r2SCAN+U+rVV10 run on BiCoMn2O6 (space group No. 29) finished: magnetic moment per atom = 0.40 μ_B/atom
r2SCAN+rVV10 run on SbB2CO6 (space group P1) finished: magnetic moment per atom = 0.00 μ_B/atom